DFT results

Compound, Symmetry, System, Theory, Calculated band gap E_g [eV]
AuBi, -, "(001) film, about 12 Å thick", HSE12s+SOC, 0.00
Ti4Nb3, I4/mmm, "(101) surface, 9.7 Å film", HSE06, 0.00
W2SeTe3, P21/m, -, TASK, 1.13
Fe4CoPd2Ni, I4/mmm, -, PBEsol+DMFT, 0.00
SbPS4, C2221, -, HISS+SOC, 2.99
Na4InBr5, -, "slab model of the (100) surface, around 14 Å thick, {310} surface in the parent cubic setting", HISS, 2.97
HfNbSnS6, P312, -, HSE06+D3(BJ), 0.00
BSe, P-3m1, "free-standing 2D crystal, 3 layers thick", HSE06+D3, 3.21
HfAu4Ga (100) surface, Cmmm, thickness t = 9.8 Å, HSE06, 0.00
MgHgZnS3, Imm2, -, HSE12s, 2.37
Pu2TaRh9, P-3m1, "(0001) surface, 20.4 Å film", PBEsol, 0.00
Sr3ZnTaNbO9, P3m1, -, HSEsol, 4.58